Relaxed structures from a DFT study of Ga on Si's site near the interface of Si3N4 on the polar faces of Al0.25Ga0.75N

They can include metastable forms and reference structures, such as a clean host or a free molecule. Learned potentials proposed many of the starting structures, and made any amorphous part.

A periodic cell (Al20Ga56H21N146Si49, charge -1), relaxed in r2SCAN:
292
Lattice="11.4786 0 0 -0.4415 11.4701 0 -0.3003 -0.2072 23.7841" pbc="T T T"
H 7.224 10.321 0.011
N 10.146 1.191 0.488
N -0.035 6.66 0.599
N 9.131 4.405 0.677
N 6.943 1.981 0.798
N 3.767 2.708 0.838
N 6.035 5.027 0.796
N 2.08 8.895 0.841
N 10.512 9.683 0.828
N 4.266 11.076 0.767
N 1.59 0.411 0.944
N 0.689 3.481 0.873
N 8.254 7.371 0.919
N 5.194 8.038 0.914
N 3.049 5.805 1.011
N 7.423 10.418 0.998
Ga 8.702 2.5 1.231
Al 9.202 10.968 1.312
Ga 6.493 0.274 1.417
Ga 3.317 0.886 1.428
Al 0.351 1.662 1.369
Ga 5.633 3.187 1.394
Ga 10.906 4.871 1.399
Ga 7.794 5.565 1.441
Ga 1.73 7.05 1.387
Ga 10.084 7.865 1.354
Al 0.793 10.182 1.407
Ga 2.513 4.086 1.459
Al 4.719 6.267 1.468
Ga 6.939 8.63 1.533
Ga 3.856 9.33 1.486
N 9.189 10.934 3.234
N 0.322 1.741 3.287
N 8.756 2.513 3.253
N 10.93 4.842 3.319
N 10.06 7.845 3.312
N 0.825 10.072 3.323
N 6.494 0.201 3.37
N 3.457 0.947 3.381
N 5.624 3.317 3.36
N 2.538 4.046 3.414
N 7.793 5.545 3.371
N 4.795 6.329 3.388
N 1.697 7.114 3.389
N 6.912 8.611 3.447
N 3.862 9.318 3.417
Ga 1.653 0.438 3.92
Ga 10.059 1.238 3.943
Ga 6.965 2.011 3.922
Al 3.008 5.824 3.912
Ga 10.512 9.649 3.932
Ga 3.867 2.748 3.986
Ga 0.768 3.511 3.966
Ga 9.17 4.283 3.95
Al 6.057 5.052 3.973
Ga -0.07 6.606 3.994
Ga 8.293 7.34 3.979
Al 5.184 8.078 4.014
Al 2.104 8.855 3.997
Ga 7.421 10.43 3.966
Ga 4.312 11.14 4.029
N 2.978 5.84 5.847
N 1.674 0.456 5.895
N 10.074 1.224 5.897
N 6.968 1.955 5.899
N 3.875 2.746 5.931
N 0.752 3.54 5.925
N 9.232 4.298 5.904
N 6.087 5.039 5.86
N -0.053 6.556 5.948
N 8.311 7.358 5.917
N 5.171 8.129 5.895
N 2.145 8.852 5.9
N 10.515 9.651 5.885
N 7.402 10.452 5.921
N 4.35 11.126 5.984
Al 6.529 0.212 6.529
Ga 8.741 2.498 6.512
Ga 5.651 3.255 6.531
Ga 2.55 4.048 6.52
Al 10.963 4.799 6.524
Ga 7.854 5.554 6.499
Ga 4.754 6.316 6.514
Al 1.703 7.092 6.486
Ga 10.092 7.872 6.532
Ga 6.957 8.642 6.507
Al 3.875 9.365 6.525
Ga 0.812 10.142 6.55
Ga 9.19 10.914 6.544
Ga 3.436 0.96 6.562
Ga 0.365 1.735 6.557
N 6.531 0.215 8.434
N 10.985 4.788 8.42
N 7.82 5.551 8.434
N 1.722 7.093 8.377
N 3.917 9.328 8.414
N 3.417 0.997 8.523
N 0.41 1.698 8.528
N 8.751 2.502 8.453
N 5.627 3.283 8.491
N 2.606 4.004 8.483
N 4.824 6.313 8.474
N 10.098 7.909 8.473
N 6.94 8.624 8.451
N 0.838 10.187 8.52
N 9.205 10.915 8.495
Ga 9.193 4.31 9.033
Ga -0.043 6.602 9.023
Ga 8.309 7.355 9.02
Al 5.218 8.088 9.03
Ga 10.081 1.236 9.112
Ga 6.978 1.998 9.094
Al 3.896 2.752 9.099
Ga 0.839 3.515 9.135
Al 6.103 5.031 9.055
Ga 3.019 5.813 9.087
Ga 2.149 8.855 9.11
Ga 7.423 10.408 9.087
Ga 4.306 11.133 9.069
Al 1.712 0.45 9.163
Ga 10.552 9.692 9.191
N 6.137 4.999 10.95
N -0.008 6.644 10.942
N 8.35 7.373 10.927
N 5.22 8.086 10.915
N 3.914 2.757 10.994
N 9.201 4.314 10.954
N 2.976 5.844 11.033
N 7.439 10.413 11.046
N 4.274 11.049 11.008
N 1.689 0.448 11.078
N 10.072 1.299 11.055
N 7.052 1.984 11.063
N 0.83 3.494 11.136
N 2.188 8.806 11.073
N 10.562 9.754 11.207
Ga 10.976 4.869 11.527
Ga 6.475 0.172 11.594
Al 0.361 1.7 11.648
Al 8.797 2.586 11.593
Ga 5.677 3.224 11.63
Ga 7.87 5.615 11.605
Ga 4.793 6.274 11.565
Ga 10.106 7.899 11.603
Ga 6.995 8.596 11.562
Al 3.937 9.268 11.603
Ga 3.473 0.963 11.713
Al 1.679 7.072 11.671
Ga 2.628 4.056 11.777
Ga 9.14 11.029 11.765
Ga 0.951 10.116 11.865
H 0.246 1.47 13.219
H 3.657 1.104 13.278
N 6.138 0.045 13.428
N 8.968 2.963 13.399
N 10.815 5.217 13.441
N 7.006 8.292 13.446
N 8.096 5.767 13.522
N 5.047 6.124 13.458
N 1.415 7.157 13.538
N 10.01 7.823 13.493
N 4.079 8.705 13.544
N 3.034 4.278 13.629
N 5.629 3.144 13.726
N 9.061 0.005 13.801
N 1.59 9.832 13.798
H 6.609 3.391 13.915
H 0.015 4.549 13.856
H 4.276 9.638 13.945
Si 9.19 4.58 13.969
Si 8.416 7.419 14.015
Si 5.515 7.639 14.042
Si -0.192 6.85 14.115
H 0.533 2.656 14.215
Si 4.621 4.662 14.217
Si 2.404 8.35 14.309
H 9.362 10.976 14.352
Si 5.681 1.369 14.475
Si 7.001 11.197 14.49
Si 8.897 1.738 14.58
N 0.624 3.412 14.906
Si 2.233 3.928 15.081
Si 0.91 10.592 15.099
N 7.322 1.396 15.165
N 1.553 0.792 15.371
N 10.683 10.635 15.514
N 9.327 4.333 15.631
N 10.185 1.848 15.74
N 3.389 2.74 15.692
N 5.707 7.684 15.745
N 8.485 7.851 15.713
N 4.702 0.481 15.751
N 6.622 10.192 15.79
N -0.342 6.794 15.864
Si 10.741 3.459 16
N 4.774 4.816 15.954
N 2.835 8.077 15.992
Si -0.068 0.78 16.139
Si 3.062 1.171 16.109
N 2.06 5.335 16.153
H 9.127 5.054 16.317
Si 7.066 8.596 16.297
Si 4.393 7.954 16.744
N 1.282 9.997 16.728
Si 4.54 3.336 16.846
Si 9.806 7.52 16.766
Si 5.294 10.882 16.78
H 6.459 2.123 16.986
Si 3.506 5.411 17.042
Si 0.623 5.797 16.967
Si -0.369 10.157 17.136
N -0.083 4.18 17.379
Si 2.519 9.177 17.45
N 4.255 9.602 17.381
N 5.681 2.369 17.603
H 6.809 6.131 17.683
N 2.672 1.304 17.773
N 10.298 8.875 17.777
N -0.125 0.275 17.854
N 9.382 6.33 17.906
N 4.1 6.723 17.937
N 6.851 0.144 18.039
N 3.444 3.997 18.033
N 7.097 8.8 17.998
H 2.119 0.559 18.174
N 0.622 6.704 18.455
Si 2.599 2.709 18.736
Si 7.897 5.864 18.651
Si 7.375 10.381 18.724
N 9.871 2.269 18.883
H 8.937 2.708 18.916
Si 11.004 3.565 18.946
Si 5.918 1.293 19.025
Si 10.34 0.667 19.241
N 8.114 4.323 19.199
Si 10.541 6.365 19.192
N 2.09 8.869 19.172
N 8.982 10.651 19.33
Si 10.107 9.234 19.48
N 1.065 2.881 19.62
Si 6.533 8.15 19.551
Si 4.302 6.373 19.697
N 4.931 0.005 19.803
Si 1.59 7.293 19.809
N 10.914 4.908 19.953
N 3.543 2.404 20.11
N 5.31 4.951 20.087
N 7.489 6.868 20.079
N 9.909 7.692 20.126
N 4.919 7.996 20.096
N 2.691 6.053 20.209
N 6.628 9.799 20.158
N 6.204 2.496 20.278
Si 6.959 4.079 20.311
N 2.099 0.291 20.369
N -0.053 9.854 20.446
Si 1.695 10.047 20.435
Si 4.739 3.426 20.634
Ga 1.295 4.755 20.624
Si 4.778 9.767 20.639
Si 3.711 0.787 20.654
Si 1.055 1.543 20.898
N 10.933 0.882 21.021
H -0.433 10.655 20.966
Si 8.683 7.36 21.283
H 0.1 8.217 21.379
N 0.671 7.377 21.458
N 3.13 9.875 21.52
Si 7.253 10.106 21.755
N 8.327 0.302 22.002
N 7.259 4.322 22.071
N 8.222 8.765 22.131
N 9.497 6.032 22.231
H 7.515 0.84 22.325
N 4.008 0.948 22.339
N 1.597 2.337 22.338
N 4.417 3.681 22.312
N 5.518 10.175 22.252
Si 9.768 1.252 22.371
N 10.052 3.024 22.387
N 0.737 4.878 22.419
H 5.4 6.162 22.449
Si -0.22 6.261 22.549
Si 8.893 4.405 22.666
Si 5.699 4.763 22.82
Si 4.021 10.832 22.793
Si 3.354 2.423 22.895
Si 0.295 3.357 22.923
H 1.848 8.652 23.602
H 10.147 9.437 23.588
H 7.922 7.303 23.688
H 4.92 7.873 23.676

A periodic cell (Al20Ga56H21N146Si49, charge -3), relaxed in r2SCAN:
292
Lattice="11.4786 0 0 -0.4415 11.4701 0 -0.3003 -0.2072 23.7841" pbc="T T T"
H 7.174 10.315 0.01
N 10.135 1.173 0.485
N -0.08 6.652 0.617
N 9.109 4.387 0.663
N 6.011 5.003 0.81
N 2.058 8.874 0.839
N 10.49 9.667 0.837
N 4.259 11.047 0.769
N 6.918 1.972 0.875
N 3.747 2.667 0.875
N 0.672 3.463 0.852
N 8.227 7.349 0.923
N 5.173 8.017 0.915
N 1.579 0.389 0.964
N 7.404 10.403 0.995
N 3.023 5.789 1.092
Ga 8.691 2.48 1.192
Al 0.336 1.651 1.345
Al 9.181 10.96 1.298
Ga 6.473 0.254 1.411
Ga 3.312 0.85 1.43
Ga 5.605 3.179 1.407
Ga 10.884 4.853 1.37
Ga 7.77 5.534 1.428
Ga 1.687 7.033 1.376
Ga 10.055 7.849 1.356
Al 0.772 10.159 1.4
Ga 2.483 4.053 1.45
Al 4.71 6.244 1.466
Ga 6.919 8.615 1.521
Ga 3.835 9.308 1.474
N 9.172 10.919 3.232
N 0.308 1.726 3.28
N 8.748 2.499 3.253
N 10.915 4.825 3.309
N 10.036 7.832 3.321
N 0.807 10.053 3.325
N 6.478 0.178 3.379
N 3.445 0.921 3.393
N 5.603 3.304 3.383
N 2.519 4.02 3.419
N 7.78 5.527 3.372
N 4.79 6.317 3.395
N 1.672 7.105 3.396
N 6.896 8.596 3.444
N 3.845 9.297 3.417
Ga 1.636 0.422 3.904
Ga 10.045 1.225 3.93
Ga 6.955 1.995 3.897
Ga 9.158 4.266 3.937
Al 2.992 5.808 3.872
Ga 10.493 9.634 3.925
Ga 3.849 2.727 3.984
Ga 0.749 3.496 3.955
Al 6.045 5.037 3.973
Ga -0.09 6.588 3.984
Ga 8.273 7.321 3.972
Al 5.17 8.063 4.008
Al 2.088 8.838 3.993
Ga 7.408 10.413 3.958
Ga 4.3 11.117 4.028
N 2.969 5.825 5.834
N 1.662 0.442 5.891
N 10.066 1.209 5.894
N 6.959 1.94 5.894
N 3.864 2.73 5.935
N 0.741 3.526 5.922
N 9.222 4.285 5.901
N 6.079 5.026 5.864
N -0.066 6.54 5.946
N 8.299 7.343 5.916
N 5.162 8.116 5.895
N 2.136 8.839 5.9
N 10.504 9.637 5.883
N 7.393 10.436 5.921
N 4.341 11.11 5.988
Al 6.522 0.199 6.522
Ga 0.355 1.722 6.549
Ga 8.731 2.484 6.501
Ga 5.643 3.239 6.522
Ga 2.54 4.037 6.509
Al 10.953 4.784 6.519
Ga 7.845 5.539 6.495
Ga 4.741 6.301 6.505
Al 1.694 7.074 6.474
Ga 10.082 7.857 6.524
Ga 6.948 8.627 6.503
Al 3.866 9.35 6.522
Ga 0.801 10.128 6.542
Ga 9.182 10.901 6.538
Ga 3.425 0.944 6.555
N 6.528 0.204 8.431
N 8.748 2.491 8.446
N 10.982 4.775 8.416
N 7.815 5.538 8.433
N 1.717 7.078 8.368
N 6.937 8.611 8.45
N 3.914 9.314 8.411
N 3.412 0.985 8.52
N 0.406 1.688 8.522
N 5.622 3.272 8.486
N 2.602 3.993 8.479
N 4.818 6.301 8.471
N 10.094 7.897 8.469
N 0.833 10.173 8.514
N 9.201 10.902 8.491
Ga 9.191 4.299 9.031
Ga -0.048 6.589 9.02
Ga 8.307 7.341 9.019
Al 5.215 8.074 9.028
Ga 10.076 1.225 9.108
Ga 6.976 1.99 9.089
Al 3.893 2.741 9.097
Ga 0.836 3.504 9.133
Al 6.099 5.019 9.055
Ga 3.015 5.801 9.088
Ga 2.145 8.84 9.103
Ga 7.42 10.396 9.086
Ga 4.303 11.121 9.065
Al 1.706 0.437 9.155
Ga 10.547 9.678 9.191
N 9.205 4.306 10.948
N 6.137 4.99 10.95
N -0.008 6.633 10.938
N 8.353 7.359 10.925
N 5.223 8.074 10.911
N 10.073 1.291 11.047
N 3.916 2.747 10.991
N 2.976 5.834 11.033
N 7.442 10.402 11.043
N 4.277 11.039 11.002
N 1.684 0.437 11.06
N 7.056 1.982 11.053
N 0.833 3.485 11.134
N 2.191 8.793 11.06
N 10.56 9.742 11.202
Ga 10.978 4.859 11.538
Ga 6.48 0.168 11.588
Al 0.363 1.691 11.644
Al 8.802 2.58 11.594
Ga 5.678 3.215 11.638
Ga 7.874 5.602 11.613
Ga 4.793 6.264 11.576
Ga 10.107 7.886 11.613
Ga 6.999 8.583 11.566
Al 3.939 9.258 11.6
Ga 3.467 0.95 11.71
Al 1.677 7.063 11.673
Ga 2.633 4.046 11.791
Ga 9.143 11.022 11.776
Ga 0.954 10.106 11.858
H 0.25 1.463 13.212
H 3.604 1.081 13.265
N 6.17 0.075 13.416
N 8.99 2.962 13.393
N 10.826 5.209 13.447
N 7.018 8.268 13.44
N 8.106 5.747 13.525
N 5.052 6.118 13.466
N 1.409 7.159 13.533
N 10.011 7.808 13.499
N 4.088 8.706 13.529
N 3.045 4.274 13.635
N 5.649 3.148 13.728
N 9.093 0.003 13.784
N 1.594 9.836 13.759
H 6.628 3.41 13.906
H 0.025 4.54 13.874
H 4.281 9.634 13.941
Si 9.207 4.57 13.986
Si 8.421 7.399 14.032
Si 5.522 7.635 14.049
Si -0.189 6.842 14.138
H 0.548 2.665 14.243
Si 4.629 4.657 14.241
Si 2.403 8.354 14.3
H 9.399 10.98 14.35
Si 5.736 1.387 14.493
Si 7.032 11.201 14.477
Si 8.938 1.74 14.581
N 0.636 3.429 14.919
Si 2.247 3.938 15.102
Si 0.911 10.601 15.062
N 7.37 1.397 15.161
N 1.586 0.796 15.341
N 10.686 10.657 15.468
N 9.341 4.328 15.646
N 4.745 0.499 15.716
N 10.222 1.861 15.732
N 3.406 2.747 15.697
N 5.713 7.689 15.745
N 8.488 7.808 15.729
N 6.641 10.176 15.745
N -0.346 6.776 15.879
Si 10.764 3.473 16.043
N 4.787 4.813 15.972
N 2.834 8.093 15.962
Si -0.032 0.79 16.129
Si 3.102 1.165 16.087
N 2.08 5.366 16.139
H 9.101 5.024 16.349
Si 7.082 8.595 16.301
Si 4.381 7.968 16.724
N 1.262 9.977 16.66
Si 9.798 7.474 16.814
Si 5.325 10.888 16.758
Si 4.547 3.335 16.884
Si 0.651 5.81 16.993
H 6.529 2.255 17.1
Si 3.51 5.411 17.063
Si -0.383 10.151 17.096
N 4.255 9.625 17.32
N -0.039 4.202 17.401
Si 2.52 9.227 17.425
N 5.687 2.393 17.658
N -0.104 0.272 17.813
N 2.767 1.226 17.753
H 6.809 6.18 17.762
N 10.297 8.871 17.758
N 4.093 6.75 17.917
N 6.853 0.12 17.982
N 3.395 3.988 18.024
N 9.382 6.287 17.97
N 7.152 8.835 17.986
H 2.154 0.513 18.125
N 0.641 6.751 18.459
Si 2.636 2.626 18.744
Si 7.427 10.426 18.702
Si 7.871 5.857 18.753
N 9.908 2.324 18.884
H 8.973 2.751 19.011
Si -0.338 3.552 19
Si 5.992 1.255 19.063
N 2.068 8.985 19.119
Si 10.388 0.718 19.226
Si 10.59 6.321 19.242
N 7.995 4.329 19.307
N 9.037 10.689 19.286
N 1.06 2.616 19.479
Si 6.602 8.225 19.544
Si 10.141 9.253 19.471
Si 4.324 6.529 19.693
N 4.949 -0.062 19.797
Si 1.553 7.435 19.814
N 3.757 2.406 20.025
N -0.375 4.901 20.001
N 4.982 8.108 20.018
N 7.49 6.928 20.126
N 9.931 7.705 20.124
N 5.158 5.002 20.16
N 6.709 9.865 20.157
N 6.614 2.153 20.308
Si 6.816 3.824 20.341
N 2.769 6.469 20.344
N 2.198 0.321 20.422
N -0.014 9.893 20.422
Si 1.748 10.103 20.44
Si 4.81 9.803 20.627
Si 3.826 0.85 20.656
Si 3.899 3.966 20.72
Ga 1.728 4.864 20.815
Si 1.085 1.531 20.865
N 10.962 0.888 21.027
H -0.419 10.669 20.965
Si 8.7 7.402 21.293
N 0.611 7.456 21.535
H 0.048 8.299 21.491
N 3.154 9.836 21.545
H 7.605 0.979 21.562
Si 7.291 10.156 21.765
N 8.342 0.344 21.963
N 7.193 4.237 22.094
N 9.462 6.024 22.224
N 8.272 8.815 22.162
Si 9.77 1.262 22.333
N 1.605 2.338 22.326
N 5.548 10.163 22.258
N 4.059 0.948 22.365
N 10.044 3.033 22.377
N 4.307 3.721 22.398
N 0.752 4.928 22.472
H 5.397 6.147 22.506
Si -0.251 6.267 22.53
Si 8.843 4.386 22.625
Si 5.668 4.723 22.805
Si 4.035 10.809 22.779
Si 3.348 2.387 22.926
Si 0.302 3.383 22.879
H 1.819 8.627 23.598
H 10.104 9.412 23.596
H 7.907 7.274 23.69
H 4.899 7.848 23.676

A periodic cell (Al20Ga56H21N146Si49, charge -2, net moment 1 μB), relaxed in r2SCAN:
292
Lattice="11.4786 0 0 -0.4415 11.4701 0 -0.3003 -0.2072 23.7841" pbc="T T T"
H 7.184 10.323 0.01
N 10.141 1.173 0.481
N -0.06 6.652 0.603
N 9.116 4.392 0.668
N 6.017 5.012 0.808
N 2.067 8.883 0.839
N 10.499 9.671 0.833
N 4.261 11.062 0.768
N 6.922 1.98 0.856
N 3.757 2.685 0.865
N 0.677 3.467 0.861
N 8.237 7.356 0.922
N 5.181 8.026 0.914
N 1.585 0.399 0.951
N 7.409 10.409 0.995
N 3.032 5.796 1.053
Ga 8.691 2.484 1.205
Al 9.188 10.959 1.304
Ga 6.481 0.264 1.415
Ga 3.314 0.864 1.435
Al 0.341 1.651 1.356
Ga 5.616 3.184 1.418
Ga 10.889 4.858 1.383
Ga 7.779 5.545 1.436
Ga 1.705 7.041 1.381
Ga 10.066 7.853 1.353
Al 0.78 10.169 1.402
Ga 2.494 4.069 1.458
Al 4.71 6.255 1.47
Ga 6.927 8.621 1.526
Ga 3.844 9.319 1.478
N 9.178 10.923 3.232
N 0.313 1.73 3.282
N 8.752 2.503 3.252
N 10.92 4.831 3.312
N 10.046 7.835 3.315
N 0.814 10.061 3.323
N 6.483 0.186 3.377
N 3.449 0.932 3.391
N 5.609 3.311 3.382
N 2.525 4.031 3.418
N 7.783 5.532 3.373
N 4.79 6.321 3.393
N 1.681 7.108 3.392
N 6.902 8.601 3.445
N 3.852 9.306 3.416
Ga 1.641 0.428 3.914
Ga 10.05 1.228 3.936
Ga 6.959 2 3.909
Ga 9.162 4.271 3.944
Al 2.997 5.814 3.894
Ga 10.5 9.639 3.927
Ga 3.854 2.735 3.99
Ga 0.755 3.5 3.961
Al 6.048 5.044 3.978
Ga -0.083 6.594 3.989
Ga 8.281 7.328 3.975
Al 5.174 8.069 4.011
Al 2.094 8.845 3.994
Ga 7.412 10.419 3.962
Ga 4.305 11.125 4.031
N 2.971 5.83 5.842
N 1.666 0.446 5.894
N 10.069 1.214 5.895
N 6.962 1.945 5.897
N 3.866 2.735 5.937
N 0.744 3.531 5.923
N 9.225 4.289 5.902
N 6.081 5.031 5.865
N -0.062 6.545 5.947
N 8.304 7.348 5.916
N 5.164 8.12 5.895
N 2.139 8.843 5.9
N 10.508 9.641 5.883
N 7.396 10.441 5.921
N 4.344 11.116 5.988
Al 6.524 0.203 6.526
Ga 8.735 2.488 6.506
Ga 5.645 3.245 6.527
Ga 2.542 4.04 6.516
Al 10.956 4.789 6.522
Ga 7.848 5.544 6.497
Ga 4.745 6.307 6.511
Al 1.696 7.081 6.481
Ga 10.085 7.861 6.527
Ga 6.951 8.632 6.505
Al 3.869 9.355 6.524
Ga 0.804 10.132 6.546
Ga 9.185 10.905 6.541
Ga 3.428 0.949 6.56
Ga 0.358 1.726 6.553
N 6.529 0.207 8.433
N 8.749 2.494 8.449
N 10.982 4.779 8.418
N 7.817 5.542 8.434
N 1.718 7.083 8.373
N 3.914 9.318 8.413
N 3.413 0.988 8.523
N 0.407 1.691 8.525
N 5.623 3.275 8.489
N 2.603 3.996 8.482
N 4.819 6.304 8.474
N 10.095 7.9 8.47
N 6.938 8.615 8.451
N 0.834 10.177 8.516
N 9.202 10.906 8.492
Ga 9.191 4.301 9.032
Ga -0.047 6.593 9.022
Ga 8.307 7.345 9.019
Al 5.216 8.078 9.029
Ga 10.078 1.228 9.11
Ga 6.976 1.992 9.091
Al 3.893 2.744 9.099
Ga 0.836 3.506 9.135
Al 6.1 5.022 9.055
Ga 3.015 5.804 9.089
Ga 2.145 8.845 9.106
Ga 7.421 10.4 9.086
Ga 4.303 11.124 9.067
Al 1.708 0.441 9.159
Ga 10.549 9.682 9.191
N 6.136 4.992 10.95
N -0.01 6.636 10.941
N 8.351 7.362 10.925
N 5.221 8.076 10.912
N 3.915 2.749 10.993
N 9.203 4.307 10.951
N 2.974 5.836 11.034
N 7.44 10.405 11.044
N 4.275 11.042 11.005
N 1.684 0.439 11.067
N 10.073 1.292 11.05
N 7.054 1.981 11.057
N 0.831 3.487 11.136
N 2.188 8.797 11.067
N 10.56 9.744 11.204
Ga 10.976 4.861 11.534
Ga 6.477 0.168 11.589
Al 0.361 1.692 11.646
Al 8.8 2.58 11.593
Ga 5.677 3.216 11.634
Ga 7.872 5.605 11.609
Ga 4.792 6.265 11.57
Ga 10.106 7.889 11.61
Ga 6.997 8.587 11.562
Al 3.937 9.26 11.6
Ga 3.468 0.953 11.712
Al 1.675 7.065 11.672
Ga 2.631 4.048 11.785
Ga 9.142 11.022 11.77
Ga 0.951 10.109 11.861
H 0.25 1.463 13.216
H 3.614 1.086 13.27
N 6.16 0.065 13.421
N 8.985 2.959 13.396
N 10.82 5.211 13.446
N 7.014 8.273 13.439
N 8.1 5.751 13.524
N 5.048 6.117 13.462
N 1.408 7.156 13.536
N 10.008 7.812 13.498
N 4.083 8.703 13.533
N 3.042 4.269 13.635
N 5.644 3.144 13.731
N 9.085 0 13.79
N 1.589 9.834 13.776
H 6.623 3.403 13.91
H 0.021 4.543 13.865
H 4.278 9.633 13.94
Si 9.199 4.571 13.979
Si 8.417 7.403 14.025
Si 5.519 7.634 14.041
Si -0.194 6.843 14.13
H 0.543 2.659 14.231
Si 4.627 4.656 14.232
Si 2.4 8.352 14.299
H 9.387 10.973 14.35
Si 5.724 1.381 14.489
Si 7.023 11.195 14.478
Si 8.927 1.734 14.58
N 0.631 3.419 14.914
Si 2.241 3.932 15.094
Si 0.913 10.595 15.082
N 7.358 1.392 15.164
N 1.579 0.792 15.358
N 10.687 10.649 15.493
N 9.334 4.327 15.64
N 4.734 0.498 15.73
N 10.21 1.853 15.737
N 3.398 2.751 15.711
N 5.711 7.682 15.74
N 8.485 7.817 15.724
N 6.632 10.173 15.752
N -0.352 6.779 15.877
Si 10.754 3.466 16.023
N 4.784 4.816 15.967
N 2.83 8.086 15.968
Si -0.041 0.786 16.137
Si 3.093 1.169 16.095
N 2.069 5.356 16.14
H 9.103 5.028 16.339
Si 7.074 8.59 16.298
Si 4.385 7.97 16.715
N 1.271 9.984 16.696
Si 9.792 7.484 16.803
Si 5.316 10.883 16.758
Si 4.551 3.34 16.88
Si 3.506 5.418 17.043
Si 0.637 5.807 16.98
H 6.515 2.235 17.081
Si -0.377 10.153 17.117
N 4.254 9.616 17.335
N -0.055 4.192 17.39
Si 2.522 9.202 17.436
N 5.687 2.393 17.658
N -0.104 0.277 17.836
N 2.735 1.254 17.763
H 6.795 6.138 17.764
N 10.298 8.869 17.769
N 4.093 6.75 17.909
N 6.855 0.112 17.985
N 3.409 4.007 18.035
N 9.368 6.298 17.96
N 7.131 8.815 17.99
H 2.155 0.523 18.151
N 0.629 6.735 18.458
Si 2.633 2.656 18.731
Si 7.869 5.849 18.749
Si 7.412 10.403 18.703
N 9.901 2.302 18.883
H 8.969 2.74 19.003
Si 11.09 3.554 18.97
Si 6.004 1.251 19.052
Si 10.369 0.695 19.235
Si 10.564 6.345 19.225
N 2.089 8.932 19.15
N 8.043 4.325 19.315
N 9.02 10.672 19.298
Si 10.134 9.247 19.477
N 1.089 2.756 19.558
Si 6.576 8.205 19.55
Si 4.323 6.5 19.663
N 4.94 -0.044 19.789
Si 1.562 7.379 19.812
N 3.713 2.434 20.045
N -0.435 4.903 19.977
N 4.95 8.083 20.04
N 5.212 5.013 20.12
N 7.483 6.917 20.125
N 9.924 7.704 20.134
N 6.681 9.848 20.157
N 6.596 2.16 20.308
Si 6.876 3.812 20.35
N 2.741 6.274 20.265
N 2.184 0.329 20.398
N -0.015 9.883 20.429
Si 1.742 10.095 20.441
Si 4.798 9.806 20.629
Si 3.813 0.854 20.654
Si 4.03 3.959 20.697
Ga 1.496 4.79 20.696
Si 1.082 1.534 20.883
N 10.961 0.889 21.021
H -0.416 10.664 20.966
Si 8.69 7.394 21.298
H 0.082 8.259 21.439
N 0.643 7.413 21.494
N 3.144 9.856 21.545
H 7.599 0.968 21.589
Si 7.279 10.146 21.764
N 8.343 0.331 21.96
N 7.203 4.234 22.098
N 9.472 6.021 22.223
N 8.256 8.805 22.158
N 1.607 2.342 22.331
N 5.537 10.172 22.253
N 4.059 0.968 22.355
Si 9.766 1.254 22.35
N 10.045 3.025 22.38
N 4.292 3.763 22.374
N 0.747 4.899 22.444
H 5.42 6.157 22.483
Si -0.241 6.258 22.537
Si 8.854 4.385 22.64
Si 5.687 4.742 22.82
Si 4.034 10.827 22.786
Si 3.343 2.401 22.923
Si 0.294 3.367 22.902
H 1.835 8.64 23.6
H 10.119 9.42 23.592
H 7.91 7.284 23.69
H 4.906 7.859 23.676
